Calculated properties

According to DFT-PBE, cubic BeAl2S4 in Fd-3m has a density of 2.72 g/cm³, an energy above competing phases of 16 meV/atom and a cohesive energy of 4.31 eV/atom.

At the optB86b-vdW level, trigonal Pa2Ti in P-3m1 shows a density of 12.68 g/cm³ and a states at Fermi level of 1.592 per eV per atom.

According to DFT-PBE, cubic AgBa2ReO6 in Fm-3m has a density of 7.13 g/cm³, an energy above competing phases of 49 meV/atom and a cohesive energy of 5.26 eV/atom.

According to DFT-r2SCAN, tetragonal Li3TiCl6 in P4/nmm has a density of 2.32 g/cm³ and a cohesive energy of 3.67 eV/atom.

At the DFT-r2SCAN level, tetragonal RbGdTe4 in P4/nbm shows a density of 5.73 g/cm³, an energy above competing phases of -11 meV/atom and a cohesive energy of 3.41 eV/atom.

At the DFT-r2SCAN level, monoclinic B4P2O11 in Cm shows a density of 1.84 g/cm³, an energy above competing phases of 41 meV/atom and a cohesive energy of 6.15 eV/atom.

According to DFT-r2SCAN, orthorhombic CrPdP in Pnma has a density of 7.45 g/cm³, an energy above competing phases of -9 meV/atom, a cohesive energy of 4.15 eV/atom and a states at Fermi level of 0.18 per eV per atom.

According to DFT-r2SCAN, YBO3 in R-3c has a density of 4.13 g/cm³, an energy above competing phases of 32 meV/atom and a cohesive energy of 7.11 eV/atom.

At the DFT-PBE level, ScVNi2Sn2 in P-4m2 shows a density of 6.96 g/cm³, an energy above competing phases of 1 meV/atom and a cohesive energy of 4.64 eV/atom.

At the DFT-r2SCAN level, Sr2Ni2O5 in Ima2 shows a density of 5.33 g/cm³, an energy above competing phases of 77 meV/atom, a cohesive energy of 4.95 eV/atom and a states at Fermi level of 0.34 per eV per atom.

At the DFT-r2SCAN level, HfZrO2 in P-6 shows a density of 9.92 g/cm³, an energy above competing phases of 48 meV/atom and a cohesive energy of 7.27 eV/atom.

At the DFT-r2SCAN level, trigonal RbNaCrO4 in P-3 shows a density of 2.94 g/cm³, an energy above competing phases of 28 meV/atom and a cohesive energy of 4.46 eV/atom.

At the DFT-r2SCAN level, trigonal lithium zirconium nitride in P-3m1 shows a density of 4.37 g/cm³ and a cohesive energy of 5.00 eV/atom.

According to DFT-r2SCAN, orthorhombic Li2Mn4Au3 in Aem2 has a density of 9.79 g/cm³, a cohesive energy of 3.28 eV/atom and a states at Fermi level of 0.342 per eV per atom.

At the r2SCAN+rVV10 level, Mn3Be2N in C2/m shows a density of 5.12 g/cm³, a cohesive energy of 4.16 eV/atom and a states at Fermi level of 0.369 per eV per atom.

At the r2SCAN+U level, MnVF6 in P42nm shows a density of 3.39 g/cm³ and an energy above competing phases of 33 meV/atom.

At the DFT-r2SCAN level, triclinic Li3B2Cl9 in P-1 shows a density of 1.84 g/cm³, an energy above competing phases of 26 meV/atom and a cohesive energy of 3.56 eV/atom.

At the r2SCAN+rVV10 level, tetragonal Np2Se5 in P4_2/nmc shows a density of 8.91 g/cm³, an energy above competing phases of -36 meV/atom, a cohesive energy of 4.76 eV/atom and a states at Fermi level of 0.68 per eV per atom.

According to DFT-r2SCAN, monoclinic boric oxide in C2 has a density of 0.85 g/cm³, an energy above competing phases of 41 meV/atom and a cohesive energy of 6.68 eV/atom. Experimentally, B2O3 (amorphous) has a density of 1.84 g/cm³ (glass, relative density). Experimentally, B2O3 (phase not stated) has a cohesive energy of 3145.7 kJ/mol (298.15 K, enthalpy of atomisation at 298 K).

According to r2SCAN+U+rVV10, orthorhombic CsTiCl4 in Cmcm has a density of 2.90 g/cm³ and an energy above competing phases of 83 meV/atom.

According to DFT-PBE, orthorhombic Rb2AuSb in Cmcm has a density of 5.16 g/cm³ and a cohesive energy of 2.32 eV/atom.

At the DFT-r2SCAN level, orthorhombic K2AuSb in Cmcm shows a density of 4.85 g/cm³, an energy above competing phases of -42 meV/atom and a cohesive energy of 2.54 eV/atom.

According to r2SCAN+U, orthorhombic Ni(OH)F in Pmn2_1 has a density of 4.55 g/cm³.

At the DFT-PBEsol level, monoclinic KMnO2 in C2/m shows a density of 4.02 g/cm³.

According to DFT-PBE, rhombohedral FeSc(BO3)2 in R-3 has a density of 3.71 g/cm³, an energy above competing phases of 41 meV/atom and a cohesive energy of 6.40 eV/atom.

At the DFT-r2SCAN level, tetragonal CsKTl2Cl4 in I4/mmm shows a density of 5.01 g/cm³, an energy above competing phases of 38 meV/atom and a cohesive energy of 3.03 eV/atom.

At the r2SCAN+rVV10 level, hexagonal AcPd3Au2 in P6/mmm (ISPIN = 1) shows a density of 13.17 g/cm³, a cohesive energy of 4.81 eV/atom and a states at Fermi level of 0.366 per eV per atom.

At the DFT-r2SCAN level, trigonal Y3BeI3 in P-31m shows a density of 4.54 g/cm³, a cohesive energy of 3.74 eV/atom and a states at Fermi level of 0.56 per eV per atom.

At the r2SCAN+U level, K2VF5 in P4/mmm shows a density of 2.71 g/cm³ and an energy above competing phases of 19 meV/atom.

At the r2SCAN+U level, triclinic Cu3Ti2F14 in P-1 shows a density of 2.99 g/cm³.

According to DFT-r2SCAN, V6Ni16Si7 in Fm-3m has a density of 7.20 g/cm³, an energy above competing phases of -19 meV/atom, a cohesive energy of 5.16 eV/atom and a states at Fermi level of 0.64 per eV per atom.

At the DFT-r2SCAN level, monoclinic barium diselenide in C2/c shows a density of 4.84 g/cm³, an energy above competing phases of -5 meV/atom and a cohesive energy of 3.99 eV/atom. Experiment gives it a density of 4.94 g/cm³ (ThC2 type, X-ray diffraction).